{"formula": "C(100) (Fd-3m)/CdS(10-10) (P6_3mc) interface", "xc": "r2SCAN+rVV10 with HSE06 band edges", "hole barrier from the film into the substrate [eV]": -0.17, "electron barrier from the substrate into the film [eV]": 2.94}
{"formula": "I4/mmm Dy2O2Te(101) on Fd-3m Si(111)", "xc": "r2SCAN+rVV10 with HSE06 band edges", "remark": "4f levels left out; this method missed its lab check", "hole barrier from the film into the substrate [eV]": -0.12}
{"formula": "FeSe2(010) (Pnnm)/Sr2SnS4(010) (Ama2) interface", "xc": "r2SCAN+rVV10 with HSE06 band edges", "hole barrier from the film into the substrate [eV]": 1.40, "electron barrier from the substrate into the film [eV]": -0.63}
{"formula": "GaSb(100) (F-43m)/CuI(100) (F-43m) interface, lattice match 2", "xc": "r2SCAN+rVV10", "remark": "not checked against measurements", "hole barrier from the film into the substrate [eV]": -0.14}